strontium copper fluoride (SrCu$_{2}$F$_{6}$) in Pnma; r2SCAN; formation energy -2.62 eV/atom
Mg$_{3}$Ni$_{3}$Rh$_{8}$Ga$_{2}$ intermetallic in Pm-3m; r2SCAN; shear modulus 84 GPa; Young's modulus 218 GPa
cesium zirconium fluoride (CsZr$_{3}$F$_{13}$) in R-3m; r2SCAN+rVV10; bulk modulus 46 GPa
niobium manganese phosphide (NbMnP) in Pnma, double counting: fixed, bands: r2scan, kelvin: 600; r2SCAN+DMFT at 600 K with a fixed double counting, paramagnetic; paramagnet's gap by DMFT 0.0 eV; paramagnet's largest lasting local moment along one axis by DMFT 0.68 μB; largest instantaneous local moment along one axis by DMFT 1.99 μB
Ba3 F4 P2 in C222$_{1}$; r2SCAN; formation energy -3.09 eV/atom
Ru3As2 in P-4m2; r2SCAN+rVV10; volume 15.4 Å³/atom
Al1 La1 O6 Sr1 Tc1 in Pmma; r2SCAN; net magnetic moment 0.00 μB/atom
sodium nickel cobalt oxide (Na$_{2}$NiCoO$_{4}$) in P2/m, (111) facet; r2SCAN; surface energy 0.81 J/m2
C1 N2 O3 Sc4 Ti2 in P-3m1; r2SCAN; formation energy -2.46 eV/atom
TaMoCrC in P4/nmm; r2SCAN; largest atomic moment 2.12 μB; magnetisation 0.00 T; size of the spin polarisation at Fermi level 0.00 %
niobium palladium sulfide (NbPdS$_{3}$) in Pmc2$_{1}$; r2SCAN+rVV10; net magnetic moment 0.00 μB/atom
Co$_{3}$Ni$_{2}$PdCu$_{4}$ intermetallic in P4/mmm, bands: pbesol; PBEsol+Gutzwiller; mass enhancement by the Gutzwiller approximation 1.27; electronic heat capacity coefficient γ by the Gutzwiller approximation, per formula unit 28.6 mJ/(mol K²); root-mean-square local moment along one axis by the Gutzwiller approximation, on the most magnetic site 1.71 μB